Calculated properties

HSE06@PBE run on tetragonal GeS₂ (space group I4̄2d), +3% uniaxial strain parallel to [110] finished: calculated electronic band gap = 3.60 eV; vs measured: unstrained GeS2 (phase not stated): band gap = 3.4 eV
HSE06 hybrid DFT run on BaCaTi2O6 (space group P4/mmm), +5.4% shear strain between [110] and [001] finished: calculated electronic band gap = 3.24 eV
DFT (PBEsol) run on hexagonal Ti₃Sn, under +3% shear between [112̄0] and [0001] finished: calculated electronic band gap = 0.00 eV
GW (G0W0@PBE) run on BaCl2 (space group P-62m) finished: calculated electronic band gap = 6.76 eV